Within HSE06 on r2SCAN geometries, an O atom (bonded to 1 Ga and 2 Zn; 2.70 Å from the defect) at an O vacancy holding one H (charge -1; as H on metal; the missing O was bonded to 1 In and 2 Zn; nearest metals Zn at 1.6 Å, Zn at 1.8 Å, In at 1.8 Å, In at 2.8 Å and Zn at 2.8 Å) in amorphous indium gallium zinc oxide with an atomic ratio of In:Ga:Zn = 1:1:4 (remark: such values missed their lab check; a learned potential made the glass; metals trap two of the electrons, and in HSE06 such forms are almost never as stable as charge +1) is found to have a ¹⁷O C_Q of 5.13 MHz.

Within r2SCAN, a carbon dopant on a silicon site paired with a titanium dopant on a silicon site in β-Si3N4 (net magnetization 0 μB (q = -2), 1 μB (q = -3), metastable geometry for q = -2) (remark: it has rearranged away from the named sites; this method missed its lab check) is found to have a (-2/-3) charge transition level above the VBM of 4.17 eV and a (-2/-3) charge transition level below the CBM of 0.82 eV.

Within LAK on r2SCAN geometries, an O atom (bonded to 2 In and 1 Ga; 2.94 Å from the defect) at an O vacancy (charge 0; the missing O was bonded to 2 In and 2 Zn; nearest metals In at 1.3 Å, Zn at 2.1 Å, In at 2.4 Å, Zn at 3.1 Å and Zn at 3.1 Å) in amorphous indium gallium zinc oxide with an atomic ratio of In:Ga:Zn = 2:1:3 (remark: such values missed their lab check; a learned potential made the glass) is found to have a ¹⁷O C_Q of 4.24 MHz.

C on N's site with added H near the interface of Al2O3 on GaN(0001) (1.5 Å into the GaN from its (0001) gallium-face interface with Al2O3 (interface 1)) was studied in r2SCAN (remark: one site in one model; a metastable level in HSE06; its depth differs with its charge; the same calculation in HSE06 missed its lab check), where its E(+1/0) − EV, with EV of GaN equals 0.03 eV.

The reaction Zr(CH3)2* + 2 F* → Zr vacancy + ZrF2(CH3)2(g) at a top Zr atom (originally bonded to 6 F; already out on the surface, 6.4 Å from its lattice site) on m-ZrO2(-111) fluorinated to 18.0 F per nm² (rebuilt surface geometry, in-plane cell area 1.33 nm²) was studied in HSE06-D3(BJ)//r2SCAN+rVV10 (remark: not checked against measurements; includes a rearrangement of the surface; the surface has many rebuilt forms, and lower ones may exist; the surface is metastable, as it has a lower form), where its energy cost of releasing the etch product from the surface into the gas phase equals 2.14 eV.

Within ωB97M-V//r2SCAN+rVV10, the ligand transfer F* + SnCl2 → Cl* + SnFCl, which hands Cl to a top Li atom (originally bonded to 5 F) on (100) LiF (1.18 nm² surface cell) (remark: not checked against measurements; the product has a lower form) is found to have an overall reaction energy, separated reactants to separated products of 2.16 eV.

missing N atom near the interface of a HfO2 film on GaN(0001) (GaN (0001) Ga-face against HfO2, interface 1, 4.1 Å into GaN, site bonded to 4 Ga) was studied in HSE06 (remark: one site in one model; this method missed its lab check), where its one third of the trace of the 69Ga hyperfine tensor A, atom with the most spin, charge state +2 equals 120.3 MHz.

Within HSE06 on r2SCAN+rVV10 geometries, the antipolar Pbca phase of ZrO2 with Al and Ta substituted on 6.25% and 6.25% of the cation sites, respectively (εxx = εyy = -2% referred to the polar phase's (001) plane, this phase's own lowest-energy orientation, one SQS realization, Zr28Al2Ta2O64) (remark: not checked against measurements) is found to have an offset of the highest occupied level from that of the polar Pca2_1 film, aligned at the anions of -0.05 eV and a conduction-band-minimum shift from the polar Pca21 film's value, anion-aligned of -0.21 eV.

Within r2SCAN, an O atom (bonded to 2 In, 1 Ga and 1 Zn; 3.09 Å from the defect) at an O vacancy with one H 2.7 Å away (charge -1; as H on metal; the missing O was bonded to 2 In and 1 Zn; the metals nearest to the vacant site are Zn at 1.7 Å, In at 1.7 Å, In at 2.3 Å, Zn at 3.2 Å and In at 3.3 Å) in low-density a-InGaZnO4 (ρ = 5.53 g/cm³) (remark: such values missed their lab check; a learned potential made the glass; metals trap two of the electrons, and in HSE06 such forms are almost never as stable as charge +1) is found to have a ¹⁷O C_Q of -3.36 MHz and an EFG asymmetry parameter η of 0.52.

the aqueous cleavage of the Si-Si bond of SiH(SiH3)2-SiH3 (a cluster model of silicon) by OH⁻ (2 further explicit waters, etchant at 1 mol/L, associative path) was studied in ωB97M-V/C-PCM//B3LYP-D4 (remark: this method missed its lab check), where its effective activation Gibbs energy at 25 °C (maximum rise above the lowest preceding minimum, reactants included) equals 38.1 kJ/mol and its log10 of the Eyring rate constant per bond (s⁻¹) at 25 °C and 1 M etchant equals 6.1.

Within transition-state theory on r2SCAN+rVV10, the etch step CF4(g) → CF2 (on 1 W) + 2 F (each on 1 W) (CF4 breaking its C-F bond) on clean (110) surface of tungsten (1.13 nm² surface cell) (remark: not checked against measurements) is found to have a log10(rate/s⁻¹) per free site, from the gas at 1 Torr and 25 °C of -13.5, a log10(rate/s⁻¹) per free site, from the gas at 1 Torr and 250 °C of -6.1, a log10(rate/s⁻¹) per free site, from the gas at 1 Torr and 600 °C of -1.8, a lg(k/s⁻¹) at 25 °C, reactant already adsorbed of -6.9 and a lg(k/s⁻¹) at 250 °C, reactant already adsorbed of 1.7.

A calcium dopant on a gallium site paired with the oxygen vacancy in monoclinic Ga2O3 (charge +3, spin 1, on the Ga site with 4 O at a mean 1.84 Å and the O site with 3 Ga at a mean 1.91 Å, about C1 symmetry, nucleus: Ga with 6 O at 1.92 to 2.07 Å, 2.07 Å from the atom with the most spin, mean of 2 alike) was studied in PBEsol on HSE06 geometries (remark: the sign means little, as η is near 1), where its ⁶⁹Ga quadrupolar coupling constant CQ equals -11.5 MHz.

Within RPBE//rev-vdW-DF2, cleavage of SiH3CH3* into SiH2CH3* + H* on a δ-Ni2Si(100) slab (cell axes b < a < c) terminated by Ni and pre-covered by 13.4 Si per nm² (surface cell area 1.05 nm²) (remark: the surface itself rearranges; the reactant is unbound in this method, so this means little) is found to have a forward activation barrier from the adsorbed reactant of 0.68 eV.

The band of the Si-O stretch of OH bonded to Si (mixed with the motion of the slab's own bonds; bend of OH bonded to Si; the higher in wavenumber of 2 such; 6 modes per cell) at the reacting site after the step Zr-O-H* + HfCl4 → Zr-O-HfCl3* + HCl (earlier: ZrCl4 binds at O-H and loses Cl as HCl, then H2O replaces the grafted group's Cl with OH, releasing HCl (three times)) on α-cristobalite SiO2(101) with a single-silanol density of 4.9 nm⁻² (cell area 1.6 nm²) was studied in r2SCAN+rVV10 (remark: not checked against measurements; the product may have lower forms), where its IR intensity per cell with the field normal to the surface equals 70 km/mol.

Within LAK on r2SCAN geometries, an O atom (bonded to 4 Zn; to 5 Zn without the defect; 2.81 Å from the defect) at an O vacancy (charge 0; the missing O was bonded to 1 Ga and 3 Zn; nearest metals Zn at 1.6 Å, Zn at 1.7 Å, Ga at 1.8 Å, Zn at 2.3 Å and Zn at 3.5 Å) in amorphous ternary oxide containing gallium and zinc in a mole ratio of 1 to 2 (remark: such values missed their lab check; a learned potential made the glass) is found to have a ¹⁷O C_Q of 3.11 MHz.

Within transition-state theory on PBEsol with r2SCAN+rVV10's prefactor, a single Mg adatom at a close-packed step on vicinal Ag(100) (remark: the same calculation in r2SCAN+rVV10 missed its lab check on barriers) is found to have a step-down hop rate per path at 25 °C of 850 s⁻¹, a step-down hop rate per path at 100 °C of 82000 s⁻¹, a step-down hop rate per path at 250 °C of 1.5e+07 s⁻¹ and a step-down hop rate per path at 400 °C of 2.7e+08 s⁻¹.

CH3C(CH3)NCHCH2(ads) on Ni2Al3(10-11) with Al termination was studied in RPBE//rev-vdW-DF2 (remark: the same calculation in rev-vdW-DF2 missed its lab check on binding energies), where its harmonic-oscillator adsorption free energy at 10 Pa, 200 °C equals -0.06 eV, its harmonic-oscillator adsorption free energy at 10 Pa, 300 °C equals 0.27 eV and its harmonic-oscillator adsorption free energy at 10 Pa, 400 °C equals 0.59 eV.

Within r2SCAN+rVV10//rev-vdW-DF2, the reaction MoH2Cp2* → MoH2(Cp)* + (Cp)* on Si-terminated tetragonal MoSi2(112) precovered with 7.3 H per nm² (surface cell area 1.65 nm²) (remark: the same calculation in rev-vdW-DF2 missed its lab check on clean surfaces' barriers; the surface itself rearranges; the layer rearranges into a higher form than its reference, and a lower one may exist; DFT didn't follow the whole path) is found to have a forward activation barrier from the adsorbed reactant of 2.27 eV and a transition-state energy referenced to the vapor-phase reactant of 0.71 eV.

Within DD-PBE0 on r2SCAN geometries, interstitial Ni in amorphous In2O3 (total charge +2, EF halfway between the band edges, sample mean over cells with the metal at each cell's lowest-energy site) (remark: not checked against measurements; a learned potential made the glass; charge or spin leaves the guest in some cells; an electronic state is unsure; this method may prefer other sites) is found to have a dissolution energy with respect to a free Ni atom of -6.18 eV.

the reaction CHNH* → HCN* + H* on Pt(111) was studied in harmonic transition-state theory on r2SCAN+rVV10//rev-vdW-DF2 (remark: the same calculation in rev-vdW-DF2 missed its lab check on barriers), where its log10 of the rate constant of the forward reaction in s⁻¹ at 200 °C equals 1.0, its log10 of the rate constant of the forward reaction in s⁻¹ at 300 °C equals 3.1, its log10 of the rate constant of the forward reaction in s⁻¹ at 400 °C equals 4.6 and its log10 of the backward rate constant in site⁻¹ s⁻¹ at 300 °C and unit coverages equals 5.3.

The 11 O atoms (those within 4 Å of the defect) at interstitial H (charge -1; as H on metal; nearest metals In at 1.7 Å, In at 2.0 Å, In at 3.0 Å, In at 3.3 Å and In at 3.4 Å) in amorphous ternary oxide containing indium and gallium in a mole ratio of 3 to 1 was studied in r2SCAN (remark: not checked against measurements; a learned potential made the glass; usually not the lowest form at this charge; without the cell's charged background, about 0.2 eV higher per unit of positive charge), where its mean initial-state ΔEB(O 1s) relative to the same atoms with no defect equals -0.14 eV.

Within r2SCAN+rVV10//rev-vdW-DF2, decomposition of adsorbed CHCHO to adsorbed HCO and adsorbed CH on the Rh(100) surface (remark: not checked against measurements) is found to have a reaction energy with each species adsorbed separately of -0.77 eV.

the gas-phase dissociation Hf(OMe)4(NMe3) → Hf(OMe)4 + NMe3 was studied in PBE0-D3(BJ)//ωB97X-D3(BJ) (remark: not checked against measurements), where its bond dissociation energy at 0 K equals 0.70 eV.

A hafnium dopant on a lanthanum site paired with a nitrogen dopant on an oxygen site in hexagonal La2O3 (P-3m1) (O site (4 × La, 2.37–2.45 Å), q = 0) was studied in r2SCAN (remark: such values missed their lab check, which had only other elements), where its initial-state contribution to the La 3d XPS binding-energy shift from the pristine crystal, averaged over 3 atoms 2.8 Å from the defect centre equals -0.07 eV, its initial-state contribution to the La 3d XPS binding-energy shift from the pristine crystal, averaged over 2 atoms 4.2 Å from the defect centre equals 0.10 eV and its initial-state shift in La 3d core-electron binding energy (ΔCEBE) from its perfect-crystal value, for a single atom 4.6 Å from the defect center equals 0.06 eV.